Calculated properties

| Compound | Space group | Functional | Remark | Energy of mixing from Ca3SeTe2 and Ba3SeTe2 in the P-3m1 structure [meV/atom] |
|---|---|---|---|---|
| Ba₂Ca₇Se₃Te₆ | Cm, No. 8 | MS1 | doubtful: it includes the strain energy of another functional's geometry | 32.30 |